oxygen vacancy (V_O) in the vicinity of the SiO₂/Si(001) interface (0.0 Å into the Si from interface 1, total charge 0, reaction: among the atoms of Si-Si + HCl, a step that breaks Si-Si and Cl-H and forms Si-H, Si-H and Si-Cl) was studied in r2SCAN+rVV10 (remark: one path at one site in one model; not checked against measurements), where its energy of the initial state relative to the neutral site alone and HCl in the gas equals 0.37 eV and its energy of the final state relative to the neutral site alone and HCl in the gas equals 0.93 eV.